DFT results

| Formula | Space group | Case | Theory | Remark | Result |
|---|---|---|---|---|---|
| SrIrZnSn₂ | P4/nmm, #129 | - | r²SCAN | - | magnitude of e²qQ/h at the Ir site 116 MHz; highest pure quadrupole resonance frequency of iridium 58.0 MHz |
| Ba₄SrSn₅O₁₅ | P4/mmm, #123 | free holes | r2SCAN + SOC | - | maximum PF/τ at 300 K 16 ×10¹⁰ W/(m K² s); maximum PF/τ at 600 K 35 ×10¹⁰ W/(m K² s); maximum PF/τ at 900 K 50 ×10¹⁰ W/(m K² s) |
| CuMg14AlO16 | Pmmm | - | r2SCAN + SOC | The undoped crystal's own electrons and holes change the coefficient by 10 μV/K or more up to 10¹⁸ per cm³ at 900 K, and the second set's often at heavier doping and lower temperature too. Those values hang on the gap, and on giving electrons and holes the same relaxation time. r2SCAN usually makes a gap too narrow. HSE06 gives these bands a gap of 2.64 eV | 600 K conductivity-to-relaxation-time ratio (undoped) 6.7e-05 ×10¹⁸ per Ω m s |
| K₅AuSb₂ | R3̄m, #166 | Mössbauer signal from 197Au nuclei | r2SCAN+rVV10 | - | electric quadrupole splitting at the gold nucleus -5.44 mm/s; main component Vzz of the EFG tensor at Au -51.3 ×10²¹ V/m²; EFG asymmetry parameter η at the Au site 0.00 |